Computed values

- Ga4AuRh5 (space group P4/mmm): PBEsol heat of formation -0.57 eV/atom
- 4H-SiC, doped with 10^19.95 cm⁻³ Al, grown at 1900 °C with anion share 1: HSE06 defect energies with charge correction acceptor level above the valence band maximum 0.213 eV
- Ti4B8H (space group Fmm2), spin-restricted: r2SCAN mass density 4.45 g cm⁻³, cohesive energy Ec 6.33 eV/atom, density of states at the Fermi level 0.211 per eV per atom
- RbAcMo2O8 (space group I-4): r2SCAN self-trapping energy of the electron polaron 0.87 eV, self-trapped electron level depth 2.02 eV, Mo-centered electron polaron level depth 2.02 eV
- Rh3La2Li (space group R-3m), (10-11) facet: r2SCAN γ_surf 1.03 J/m2
- ULiTe2 (space group P-3m1): r2SCAN+rVV10 (remark: the magnetic order is undecided) magnetic moment 0.75 μB per atom
- Au2RhO2 (space group P-3m1): the learned potential PET-MAD, at its own relaxed structure and not DFT's MLIP-relaxed volume 13.78 A^3/atom, formation energy from a machine learning potential at its own optimized geometries -0.462 eV/atom, ΔE_MLIP vs. competing phases (all phases MLIP-relaxed) 106 meV per atom
- Zn2GeO4 (space group I-42d): r2SCAN+U, scaled to measurement photoluminescence (PL) emission energy of divalent manganese from r2SCAN with a Hubbard U correction 2.40 eV
- Zr2Hf (space group P-6m2), (0001) facet: r2SCAN γ_surf 1.98 J/m2
- Ir3PaB2 (space group P4/mmm): r2SCAN average volume per atom 15.1 A^3/atom
- AlIn3Sb4 (strain: −2%): VASP (HSE06, coarse mesh) spontaneous radiative recombination coefficient B 1.85 10⁻¹⁰ cm³/s, log10 of the direct Auger recombination coefficient for holes -28.86 cm⁶/s, energy of the lowest X or L valley above the Γ valley 0.256 eV
- Pt/Rh(111) at +2% strain, 100 °C: RPBE energies in a Boltzmann average over cells with 0 to 3 CO CO surface coverage 0.24 ML
- Sr3YInO6 (space group R-3c): r2SCAN average volume per atom 15.2 A^3/atom
- Cs3Sb2I9 (space group P-3m1), interstitial H: the study of a defect (r2SCAN+rVV10, against HSE06's band edges) energy of formation of the defect with the Fermi energy at the gap centre, in the growth limit that favours it 1.92 eV
- ZnTe (dopant: As, doping density: 10^19.25/cm³, growth: 1000 °C at anion share 0.45): VASP (PBEsol with hybrid band edges) common logarithm of the number of holes per cubic centimeter 19.24, log10 of the compensating charge concentration in cm⁻³ 17.35, chemical potential excess over saturation -0.0334 eV
- GaAs (dopant: Zn, doping density: 10^19.7/cm³, growth: 550 °C at anion share 1): VASP (PBEsol with hybrid band edges) common logarithm of the number of holes per cubic centimeter 19.62, acceptor level above the valence band maximum 0.0223 eV, chemical potential excess over saturation 0.118 eV
- SnCuLaSb (space group P4/nmm): PBEsol mass density 7.64 g cm⁻³, density of states at the Fermi level 0.47 per eV per atom
- YTeCl (space group P21/m): vdW-DF-cx average volume per atom 33.3 A^3/atom
- Ba3Te4I2 (space group C2/c): HSE06 theoretical minimum direct band gap 1.85 eV
- configuration 714855 of the C–O–H defect in Si (3 C, 1 O and 1 H added, q = −1): r2SCAN energy difference ΔE with respect to the starting configuration -2.58 eV
- K2Tl10U3O15 (space group Cm): PBEsol heat of formation -1.76 eV/atom
- RuB2 (space group Pmmn): r2SCAN+rVV10 heat of formation -0.31 eV/atom
- CuYTl2Cl6 (space group R3): r2SCAN+rVV10 heat of formation -1.68 eV/atom
- Ca impurity in a 8 nm Al1Ga18In17N36 layer: HSE06 multiphonon and radiative capture coefficients in Shockley-Read-Hall statistics log10(τ_SRH) -5.74 s